orthorhombic BaTeS3 [No. 62], (001)-oriented surface, 11.0 Å thick film / DFT-r2SCAN / E_surf: 0.29 J/m^2
tetragonal Zr2FeIn [No. 123], (110)-oriented surface, 11.1 Å thick film / DFT-r2SCAN (remark: doubtful) / E_surf: 1.54 J/m^2
rhombohedral ordered Si0.5Ge0.5 [No. 146], B_{Si} center (site 3 of 4), substitution level 1/24 / AM05 (remark: doubtful: it includes the strain energy of another functional's geometry) / substitution energy: 0.68 eV
NbMo2Se6, atomically thin sheet / DFT-HSE06 / ionization potential (IP): 5.82 eV